First-principles data

With RPBE, we obtain for the Sn-decorated Σ3(112)/[1-10] STGB in fcc-Rh (1.41 solute atoms per nm²) (remark: the same calculation in r2SCAN missed its lab check) a segregation energy at the most favorable segregation site, referenced to the lowest-energy bulk Rh site (negative means segregation is favorable) of -0.31 eV.